Computed values

Q: What does MVS give for HgCdTl4Si2Se8 (space group P-42m, tetragonal)?
A: The lowest photon energy hν with α ≥ 10 μm⁻¹ is 2.528 eV, the optical reflectance for 589 nm light is 27.34 %, the refractive index at 589 nm is 3.190, the refractive index at 193 nm is 1.809 and the k at 193 nm is 1.870.